Crystal, Space group, Theory, Result
HfNi2B4, "Immm, orthorhombic", DFT-r2SCAN, average Bader volume per Hf atom 10.5 Å3; average Bader volume per Ni atom 10.1 Å3; average Bader volume per B atom 7.9 Å3
AuInS2, "Pccm, orthorhombic", r2SCAN+rVV10, average Bader volume per Au atom 27.3 Å3; average Bader volume per In atom 17.3 Å3; average Bader volume per S atom 25.3 Å3